Simulation summary

At the r²SCAN-D4//ωB97X-D3(BJ) level, the gas-phase dissociative electron attachment e⁻ + FeCpCl(CO)2 → FeCp(CO)2 + Cl⁻ (remark: not checked against measurements) shows a 0 K thermochemical limit for the reaction of -0.59 eV.
According to ωB97M-V//ωB97X-D3(BJ), SiH2⁻ formation by dissociative electron capture in gaseous SiH2(vinyl) with loss of a C2H3 radical (remark: not checked against measurements) has a 0 K thermochemical limit for the reaction of 2.11 eV.
At the B2GP-PLYP-D3(BJ)//ωB97X-D3(BJ) level, F⁻ formation from gaseous SeHF by electron-induced ion-pair dissociation, leaving SeH⁺ (remark: not checked against measurements) shows a 0 K thermochemical limit for the reaction of 9.56 eV.
At the r²SCAN-D4//ωB97X-D3(BJ) level, the Br-loss channel forming SbF⁻ in DEA to gaseous SbFBr (remark: not checked against measurements) shows a 0 K thermochemical limit for the reaction of 1.66 eV.
According to PBE0-D3(BJ)//ωB97X-D3(BJ), the gas-phase dissociative electron attachment e⁻ + AsH(NHMe)2 → As(NHMe)2 + H⁻ (remark: not checked against measurements) has a 0 K thermochemical limit for the reaction of 2.24 eV.
At the CCSD(T)//ωB97X-D3(BJ) level, the gas-phase dissociative ionization e⁻ + nOctSH → CH2CH2CH2CH2CH2CH2SH + C2H5⁺ + 2 e⁻ (parent molecule: 1-octanethiol) (remark: not checked against measurements) shows a 0 K thermochemical limit for the reaction of 11.84 eV.
At the r²SCAN-D4//ωB97X-D3(BJ) level, the gas-phase dissociative electron attachment e⁻ + ZrCpBr2 → ZrBr2⁻ + Cp (remark: not checked against measurements; a ground state's spin is unsure) shows a 0 K thermochemical limit for the reaction of 3.39 eV.
At the PBE0-D3(BJ)//ωB97X-D3(BJ) level, the gas-phase ion-pair formation e⁻ + Mg(NEtMe)(OH) → Mg(OH)⁻ + NEtMe⁺ (rearranged) + e⁻ (remark: not checked against measurements) shows a 0 K thermochemical limit for the reaction of 6.88 eV.
At the CCSD(T)//ωB97X-D3(BJ) level, the gas-phase dissociative ionization e⁻ + GeHI3 → GeHI2⁺ + I + 2 e⁻ (remark: not checked against measurements) shows a 0 K thermochemical limit for the reaction of 10.05 eV.
According to r²SCAN-D4//ωB97X-D3(BJ), I⁻ formation from gaseous IrI2 by electron-induced ion-pair dissociation, leaving IrI⁺ (remark: not checked against measurements) has a 0 K thermochemical limit for the reaction of 8.49 eV.
According to PBE0-D3(BJ)//ωB97X-D3(BJ), the gas-phase ion-pair formation e⁻ + Ni(CO)3(PF3) → Ni(CO)3⁺ + PF3⁻ + e⁻ (remark: not checked against measurements; the double hybrid and the other functionals disagree) has a 0 K thermochemical limit for the reaction of 9.20 eV.
At the r²SCAN-D4//ωB97X-D3(BJ) level, the gas-phase dissociative electron attachment e⁻ + MoO2Et → MoO2 + C2H5⁻ (remark: not checked against measurements) shows a 0 K thermochemical limit for the reaction of 3.44 eV.
According to ωB97M-V//ωB97X-D3(BJ), dissociative electron ionisation of an isolated Si2H6 molecule giving neutral Si2H5, H⁺ and 2 outgoing electrons (remark: not checked against measurements) has a 0 K thermochemical limit for the reaction of 17.25 eV.
At the ωB97M-V//ωB97X-D3(BJ) level, the gas-phase dissociative electron attachment e⁻ + SnF(dmamp) → Sn(dmamp)⁻ (rearranged) + F (dmamp: 1-dimethylamino-2-methyl-2-propoxo) (remark: not checked against measurements) shows a 0 K thermochemical limit for the reaction of 5.11 eV.
According to ωB97M-V//ωB97X-D3(BJ), the gas-phase dissociative ionization e⁻ + SnHMe2 → SnMe2⁺ + H + 2 e⁻ (remark: not checked against measurements) has a 0 K thermochemical limit for the reaction of 9.61 eV.
According to CCSD(T)//ωB97X-D3(BJ), the gas-phase dissociative ionization e⁻ + Ta(NtBu)H2 → TaH2 + NtBu⁺ (rearranged) + 2 e⁻ (remark: not checked against measurements; a ground state's spin is unsure) has a 0 K thermochemical limit for the reaction of 12.74 eV.
According to B2GP-PLYP-D3(BJ)//ωB97X-D3(BJ), the gas-phase dissociative ionization e⁻ + TaCl3(OtBu) → TaCl3⁺ + OtBu + 2 e⁻ (remark: not checked against measurements) has a 0 K thermochemical limit for the reaction of 12.39 eV.
At the PBE0-D3(BJ)//ωB97X-D3(BJ) level, the gas-phase ion-pair formation e⁻ + ZnEt2(NMe3) → ZnEt(NMe3)⁺ + C2H5⁻ + e⁻ (remark: not checked against measurements) shows a 0 K thermochemical limit for the reaction of 7.79 eV.
According to PBE0-D3(BJ)//ωB97X-D3(BJ), H⁻ formation from gaseous MoH2 by electron-induced ion-pair dissociation, leaving MoH⁺ (remark: not checked against measurements) has a 0 K thermochemical limit for the reaction of 9.43 eV.
According to ωB97M-V//ωB97X-D3(BJ), the gas-phase dissociative ionization e⁻ + Ir(hfac)(CO) → Ir(hfac)⁺ + CO + 2 e⁻ (hfac: hexafluoroacetylacetonato) (remark: not checked against measurements; far from the other functionals) has a 0 K thermochemical limit for the reaction of 10.61 eV.
At the ωB97M-V//ωB97X-D3(BJ) level, the gas-phase electron-impact dissociative ionization S(OH)2 + e⁻ → OH⁺ + S(OH) + 2e⁻ (remark: not checked against measurements) shows a 0 K thermochemical limit for the reaction of 16.15 eV.
At the B2GP-PLYP-D3(BJ)//ωB97X-D3(BJ) level, the gas-phase dissociative ionization e⁻ + AlH2(nPr) → AlH(nPr) + H⁺ + 2 e⁻ (remark: not checked against measurements) shows a 0 K thermochemical limit for the reaction of 17.08 eV.
At the B2GP-PLYP-D3(BJ)//ωB97X-D3(BJ) level, electron-impact polar dissociation of PtCl gas to Cl⁻ + Pt⁺ (remark: not checked against measurements) shows a 0 K thermochemical limit for the reaction of 8.66 eV.
According to r²SCAN-D4//ωB97X-D3(BJ), the gas-phase dissociative ionization e⁻ + RhBr3 → RhBr2 + Br⁺ + 2 e⁻ (remark: not checked against measurements; a ground state's spin is unsure) has a 0 K thermochemical limit for the reaction of 13.81 eV.